Task: estimate the PET-MAD-S 1.6 (machine-learned potential) result for TiTaSi2 (Pmm2).
Answer: compression modulus 146 GPa

Task: estimate the GGA-PBE result for Ga3As2Sb (No. 156).
Answer: compression modulus 54 GPa

Task: estimate the PET-MAD-S 1.6 (machine-learned potential) result for NaAgCl2 (No. 123).
Answer: compression modulus 39 GPa

Task: estimate the MACE-MPA-0 (machine-learned potential) result for Fe7Co (No. 10).
Answer: compression modulus 212 GPa